Simulation summary

BSE on r2SCAN gives (NOF2)(BF4) in Cm a linear dichroism of the N K edge of 22.195 Mb and a depth of the N K edge's first peak under the conduction band by the Bethe-Salpeter equation of 7.4 eV.
BSE on r2SCAN gives (NO2)BrF6 (nitryl hexafluorobromate) in R-3 a linear dichroism of the N K edge of 23.031 Mb and a depth of the N K edge's first peak under the conduction band by the Bethe-Salpeter equation of 9.2 eV.
BSE on r2SCAN predicts that Ga(NH3)2F3 in C2/m has a linear dichroism of the N K edge of 8.064 Mb and a depth of the N K edge's first peak under the conduction band by the Bethe-Salpeter equation of 0.4 eV.
BSE on r2SCAN predicts that (HF)(NF3) in Cmc21 has a linear dichroism of the N K edge of 15.919 Mb and a depth of the N K edge's first peak under the conduction band by the Bethe-Salpeter equation of 9.2 eV.
BSE on r2SCAN predicts that NH3F in R-3m has a linear dichroism of the N K edge of 16.446 Mb and a depth of the N K edge's first peak under the conduction band by the Bethe-Salpeter equation of 5.0 eV.